Q: What does r2SCAN+rVV10 give for one adsorbed F atom on an Zn(0001) substrate?
A: The shortest distance to an Zn atom at the most stable adsorption site is 2.01 Å, the vertical distance above the outermost atom of the clean surface, at the minimum-energy site is 1.92 Å, the Bader charge at the lowest-energy site is -0.77 e and the absolute Hirshfeld spin moment of the adatom at its most stable site is 0.00 Bohr magnetons.